First-principles data

Compound, Symmetry, Functional, Result
ScMnFeSi2, "I-4m2, no. 119", r²SCAN, "electrons per atom (filled shells, Si 3p) 3.2; band centre from the Fermi level (filled shells, Si 3p) -3.71 eV"
neodymium diantimonide, "Cmce, no. 64", r2SCAN+rVV10, mean interband ε2 from 800 to 2500 nm 23